Computed values

Ga4PSb3 on GaInAs2 at +2.5% strain, cation first by HSE06 with PBE spin-orbit shift and PBE potential alignment (remark: positive if it keeps its carrier in the second material) -> valence band offset (VBO) -0.305 eV, offset between the conduction band minima 0.288 eV
Y3PbC(100) slab in Pm-3m, no. 221 by r2SCAN+rVV10 -> surface formation energy 1.16 J m⁻²
CaSm2CF4 in R-3m, no. 166 by r2SCAN -> mass density 5.92 g/cm3, energy above the convex hull of competing phases 4 meV atom⁻¹
LaCoGa2Ge(112) slab in I4mm, no. 107 by RPBE -> RPBE dissociative adsorption energy of CH4 (adjacent fragments) 0.16 eV